DFT results

- MnSiF6 [R-3]: r2SCAN+U average volume per atom 11.9 Å3/atom